First-principles data

## VIr3 (No. 194)
optB88-vdW results
remark: doubtful
density of states N(E) averaged over approximately EF ± 0.2 eV: 0.420 states/eV per atom

## LaCu2Ag3 (P6/mmm)
r2SCAN results
volume: 19.0 A^3/atom

## ordered In1.5Al0.5P (No. 72), in the unit cell of Na3AlP2
HSE06 results
calculated E_gap: 0.00 eV

## ZnRhCuSi (F-43m)
HSE06 results
calculated E_gap: 0.00 eV

## HfSnO4 (I41/amd)
B1WC results
calculated smallest direct gap: 4.045 eV

## Bi3O4Cl (P4/mmm), on the lattice of Bi3O4Br
r2SCAN results
mean nearest-neighbour (NN) spacing: 2.433 angstrom
⟨dNN⟩ (Cl site, 20-fold coordination): 3.682 angstrom

## Cs2PtP2 (No. 63)
LDA results
remark: without LO-TO splitting
top zone-centre optical mode: 504 1/cm

## wurtzite SiC, +3% shear deformation between [1-100] and [11-20]
r2SCAN results
low-frequency dielectric constant: 10.0
observed: unstrained SiC (6H, P63mc): static permittivity 9.66